First-principles data

Crystal & Symmetry & Functional & Result \\
\hline
CoAg & P6$_{3}$/mmc, hexagonal & EAM (force field) & shear modulus (Hill average) 49.10 GPa; Young's modulus (Hill average) 132.7 GPa; elastic constant C11 226.6 GPa; elastic constant C12 129.6 GPa; elastic constant C13 100.3 GPa; elastic constant C33 228.9 GPa \\
ZrPtSiGe & Pmm2, orthorhombic & MACE-MPA-0 (machine-learned potential) & shear modulus (Hill average) 53.71 GPa; Young's modulus (Hill average) 140.9 GPa; highest zone-centre vibration of the computed cell 315.4 cm⁻¹; Poisson's ratio (Hill average) 0.312; longitudinal speed of sound in a polycrystal 4.585 km/s; transverse speed of sound in a polycrystal 2.398 km/s \\
Si$_{3}$GeSn$_{2}$ & I-4m2, tetragonal & MACE-MPA-0 (machine-learned potential) & shear modulus (Hill average) 27.96 GPa; Young's modulus (Hill average) 73.79 GPa; elastic constant C11 107.1 GPa; elastic constant C12 39.58 GPa; elastic constant C13 55.48 GPa; elastic constant C33 98.53 GPa \\
Au3NbSe2S2 & Cmm2 & PET-OMAD-S (machine-learned potential) & shear modulus (Hill average) 18.71 GPa; Young's modulus (Hill average) 48.28 GPa; highest zone-centre vibration of the computed cell 369.4 cm⁻¹ \\
MnNbC2 & P63/mmc & MACE-MPA-0 (machine-learned potential) & shear modulus (Hill average) 114.4 GPa; Young's modulus (Hill average) 304.1 GPa; elastic constant C11 422.1 GPa; elastic constant C12 210.9 GPa; elastic constant C13 209.2 GPa; elastic constant C33 590.0 GPa \\
GeCSi10 & Cm & MACE-MPA-0 (machine-learned potential) & shear modulus (Hill average) 44.83 GPa; Young's modulus (Hill average) 111.7 GPa; highest zone-centre vibration of the computed cell 485.7 cm⁻¹; energy of mixing from GeSi5 and CSi5 in the C2/m structure 5.603 meV/atom; Poisson's ratio (Hill average) 0.246; Vickers hardness (empirical estimate) 6.769 GPa \\
ordered AlAs$_{0.75}$Sb$_{0.25}$ & Amm2, orthorhombic & DFT (PBE) & shear modulus (Hill average) 36.22 GPa; Young's modulus (Hill average) 90.85 GPa \\
HgZn$_{2}$SeTe$_{2}$ & Imm2, orthorhombic & DFT (PBEsol) & shear modulus (Hill average) 20.31 GPa; Young's modulus (Hill average) 53.78 GPa \\
GdAl$_{2}$GaO$_{6}$ & Cm, monoclinic & MACE-MPA-0 (machine-learned potential) & shear modulus (Hill average) 53.29 GPa; Young's modulus (Hill average) 142.2 GPa; highest zone-centre vibration of the computed cell 770.0 cm⁻¹; Poisson's ratio (Hill average) 0.334; longitudinal speed of sound in a polycrystal 6.385 km/s; transverse speed of sound in a polycrystal 3.187 km/s \\
ZrScBC$_{2}$ & Cmcm, orthorhombic & PET-OMAD-S (machine-learned potential) & shear modulus (Hill average) 86.98 GPa; Young's modulus (Hill average) 222.0 GPa; highest zone-centre vibration of the computed cell 1272 cm⁻¹; energy of mixing from Sc2BC2 and Zr2BC2 in the I4/mmm structure -10.35 meV/atom; Poisson's ratio (Hill average) 0.276; longitudinal speed of sound in a polycrystal 7.559 km/s \\
AuSbTe$_{2}$ & R3m, rhombohedral & PET-MAD-S 1.6 (machine-learned potential) & shear modulus (Hill average) 19.60 GPa; Young's modulus (Hill average) 51.51 GPa; elastic constant C11 78.35 GPa; elastic constant C12 32.43 GPa; elastic constant C13 33.89 GPa; elastic constant C33 61.16 GPa \\
Si2SnGe & P-4m2 & rev-vdW-DF2 & shear modulus (Hill average) 43.71 GPa; Young's modulus (Hill average) 106.0 GPa; Poisson's ratio (Hill average) 0.212; longitudinal speed of sound in a polycrystal 5.402 km/s; transverse speed of sound in a polycrystal 3.264 km/s; elastic Debye temperature 367.2 K \\